First-principles data

α-cristobalite SiO2(101) slab bearing 4.9 single silanols (≡Si-OH) per square nanometer of surface, band of the C-C stretch of CH2 bonded to C and Si (mixed with the C-C stretch of CH3 bonded to C; rock of CH3 bonded to C; one mode per cell) at the reacting site after the step O-H* + Si(nPr)Cl3 → O-Si(nPr)Cl2* + HCl, computational cell 1.6 nm² in area
functional: r2SCAN+rVV10
remark: such values missed their lab check in r2SCAN+rVV10; the product may have lower forms
ω_harm: 912 cm⁻¹
harmonic wavenumber with deuterium substituted for hydrogen: 723 cm⁻¹

bare Mo(110) surface, band of the Mo-F stretch of F bonded to Mo and W (4 modes per cell) at the reacting site after the step WF6 → WF5* + F*, computational cell 1.1 nm² in area
functional: rev-vdW-DF2
remark: such values missed their lab check in r2SCAN+rVV10; the product may have lower forms
harmonic band position averaged over modes with intensities as weights: 337 cm⁻¹